{"formula": "bare Mo(110)", "case": "surface Mo atom (bonded to 10 Mo, and to N of the adsorbate; 0.1 Å above the adsorbate-free surface's top heavy atom) beside intact adsorbed SiH3(NMe2), coverage 0.89 per nm²", "xc": "PBEsol ΔSCF on r²SCAN+rVV10 geometries", "remark": "its lab check passed, but had no case like this; at best metastable, as a reacted form is lower", "Mo 3d5/2 binding energy (referenced to the Fermi level, calibrated to one measured line) [eV]": 227.83, "Mo 3d5/2 relative binding energy (substrate line set to zero) [eV]": -0.07}